Simulation summary

| compound | symmetry | case | functional | result |
|---|---|---|---|---|
| ZrTiO$_4$ | P2/c | - | r2SCAN | lattice constant a 4.908 angstrom; unit-cell parameter b 5.186 angstrom; c-axis length 5.054 angstrom |
| CaNb2Ir2 | I4/mmm | Sc substituting for Nb, 1 in 10 | r2SCAN | lattice constant a 4.457 angstrom; c-axis length 10.42 angstrom; mean dopant-site bond length (CN = 4) 2.690 angstrom; relative change in volume per atom 0.464 % |